Computed values

the study of a defect (r²SCAN, against HSE06's band edges) run on K2Tl10U3O15 (Cm), N on O's site finished: mid-gap defect formation energy in the most favourable chemical-potential limit = 3.10 eV
the study of a defect (r²SCAN, against HSE06's band edges) run on Sr2RhTaO6 (C2/m), Na on Sr's site finished: mid-gap defect formation energy in the most favourable chemical-potential limit = -0.06 eV
the study of a defect (r²SCAN, against HSE06's band edges) run on Tl2Tc3Se6 (C2/c), interstitial H finished: mid-gap defect formation energy in the most favourable chemical-potential limit = 1.15 eV, E_f(H_i⁺, E_F = E_VBM) = 0.48 eV
the study of a defect (r²SCAN+rVV10, against HSE06's band edges) run on Rb2 S3 Si1 (#12), S-site P finished: mid-gap defect formation energy in the most favourable chemical-potential limit = 0.81 eV
the study of a defect (r²SCAN, against HSE06's band edges) run on Na3IrCl6 (P-31c), interstitial H finished: mid-gap defect formation energy in the most favourable chemical-potential limit = 1.43 eV
the study of a defect (r²SCAN+rVV10, against HSE06's band edges) run on Bi1 Ca2 I1 (#141), H interstitial defect finished: mid-gap defect formation energy in the most favourable chemical-potential limit = 1.39 eV, E_f(H_i⁺, E_F = E_VBM) = 0.75 eV
the study of a defect (r²SCAN, against HSE06's band edges) run on Cu2 Se2 Sr1 (#62), H interstitial defect finished: mid-gap defect formation energy in the most favourable chemical-potential limit = 1.89 eV, formation energy of H_i⁺ at the VBM relative to H2 gas = 1.48 eV
the study of a defect (r²SCAN+rVV10, against HSE06's band edges) run on RbSnBr3 (Cmc21), interstitial H finished: mid-gap defect formation energy in the most favourable chemical-potential limit = 1.66 eV, E_f(H_i⁺, E_F = E_VBM) = 0.95 eV
the study of a defect (r²SCAN+rVV10, against HSE06's band edges, with one trapped carrier's self-interaction removed) run on K2 Mg2 Te3 (#119), Te-site Sb finished: mid-gap defect formation energy in the most favourable chemical-potential limit = 0.60 eV
the study of a defect (r²SCAN, against HSE06's band edges) run on Be1 Cu2 S2 (#92), S-site P finished: mid-gap defect formation energy in the most favourable chemical-potential limit = 1.62 eV
the study of a defect (r²SCAN+rVV10, against HSE06's band edges) run on vacancy-ordered double perovskite Rb2TiI6, H interstitial defect finished: mid-gap defect formation energy in the most favourable chemical-potential limit = 1.39 eV, E_f(H_i⁺, E_F = E_VBM) = 0.53 eV
the study of a defect (r²SCAN, against HSE06's band edges) run on Ca1 Te3 Th1 (#12), H interstitial defect finished: mid-gap defect formation energy in the most favourable chemical-potential limit = 1.49 eV, formation energy of H_i⁺ at the VBM relative to H2 gas = 0.64 eV